{"compound": "O6 Sr3 Ti2", "space_group": "I4/mmm", "system": "(101)-oriented surface, d_slab = 3.8 Å", "method": "AM05", "remark": "doubtful", "E_vac − EF [eV]": 0.94}
{"compound": "VPt2Pd6", "space_group": "Fmmm", "system": "(100) surface, 3.8 Å film", "method": "r2SCAN meta-GGA", "mean nearest-neighbour (NN) spacing [Å]": 2.509, "film thickness measured between the outermost atomic centers [Å]": 2.270, "shortest interatomic distance [Å]": 2.386}
{"compound": "Ag1 La1 Mo2 O8", "space_group": "I-4", "system": "Cu_Ag defect, on 1 of 4 sublattice sites", "method": "r2SCAN meta-GGA", "lattice constant a [Å]": 5.358, "unit-cell parameter c [Å]": 11.55, "avg. dopant–NN distance (8 neighbors) [Å]": 2.557, "volume change per atom [%]": -0.829}
{"compound": "Br6 Ca1 Cs1 Sb1", "space_group": "P312", "system": "(11-20)-oriented surface, d_slab = 14.7 Å", "method": "HSE06 hybrid DFT", "VBM depth below vacuum [eV]": 6.99}
{"compound": "Mn1 Ti1 W2", "space_group": "F-43m", "method": "BLYP", "density of states within about 0.2 eV of the Fermi energy [states/eV per atom]": 0.641, "average electron speed at the Fermi level [10⁵ m/s]": 4.596}
{"compound": "La2AsTe", "space_group": "R-3m", "system": "(11-20) surface, 11.0 Å film", "method": "PBEsol+SOC", "E_vac − EF [eV]": 2.90}
{"compound": "Ge1 Mg2 O8 Sn2", "space_group": "C2/m", "system": "Ga_Sn defect, on 1 of 4 sublattice sites", "method": "HSE06 hybrid DFT", "computed largest energy gap near the Fermi level [eV]": 2.177, "computed energy separation between the highest filled and lowest empty states [eV]": 2.028, "net spin magnetic moment per cell [Bohr magnetons]": 1, "largest single-site spin moment (m_max) [Bohr magnetons]": 0.775}
{"compound": "In1 Ti1", "space_group": "Pmma", "method": "PET-OMat-S (machine-learned potential)", "formation energy from the elements [eV/atom]": -0.10}